Calculated properties

rev-vdW-DF2 with HSE06 band edges run on CaF₂ in Fm3̄m, cubic, Sc incorporated on the Ca sublattice (Sc_Ca), chemical potentials referenced to the elemental phases (remark: not checked against measurements) finished: formation energy with Fermi level in mid gap = -0.50 eV, most stable charge with Fermi level in mid gap = 1 e
r2SCAN with HSE06 band edges run on α-TeO2 in P41212, As on Te's site, with the pure elements as reservoirs (remark: not checked against measurements) finished: formation energy with Fermi level in mid gap = -0.06 eV, most stable charge with Fermi level in mid gap = -1 e
HSE run on zinc-blende GeSi, Al interstitial (Alᵢ), chemical potentials referenced to the elemental phases (remark: a lower state may be missing; not checked against measurements) finished: formation energy with Fermi level in mid gap = 2.99 eV, most stable charge with Fermi level in mid gap = 1 e, formation energy with Fermi level at valence band top (charge +1) = 2.44 eV
r2SCAN with HSE06 band edges run on HfZrO4 in P-1, interstitial Na, an ordered alloy, with the pure elements as reservoirs (remark: a lower state may be missing; not checked against measurements) finished: formation energy with Fermi level in mid gap = 0.86 eV, most stable charge with Fermi level in mid gap = 1 e
HSE run on anatase TiO2 in I41/amd, Ba on Ti's site, with the pure elements as reservoirs (remark: a hybrid suits this metal reservoir poorly; not checked against measurements) finished: formation energy with Fermi level in mid gap = 8.02 eV, most stable charge with Fermi level in mid gap = 0.00 e, formation energy with Fermi level at valence band top (charge 0) = 8.02 eV, formation energy with Fermi level at valence band top (charge -2) = 12.29 eV
HSE run on sphalerite ZnTe, Cl interstitial (Clᵢ), chemical potentials referenced to the elemental phases (remark: a lower state may be missing; not checked against measurements) finished: formation energy with Fermi level in mid gap = 1.06 eV, most stable charge with Fermi level in mid gap = -1 e, formation energy with Fermi level at valence band top (charge +1) = 0.46 eV, formation energy with Fermi level at valence band top (charge -1) = 2.23 eV
r2SCAN with HSE06 band edges run on cubic Y₂O₃, Ta incorporated on the Y sublattice (Ta_Y), Wyckoff position 24d, 6 O neighbors, mean distance 2.28 Å, chemical potentials referenced to the elemental phases (Δμi = 0) (remark: not checked against measurements) finished: formation energy with Fermi level in mid gap = 1.10 eV, most stable charge with Fermi level in mid gap = 2 e
HSE run on ferroelectric LiNbO3 in R3c, Ge on Li's site, with the pure elements as reservoirs (remark: not checked against measurements) finished: formation energy with Fermi level in mid gap = 0.13 eV, most stable charge with Fermi level in mid gap = 3 e, formation energy with Fermi level at valence band top (charge +3) = -7.72 eV, formation energy with Fermi level at valence band top (charge +1) = 0.52 eV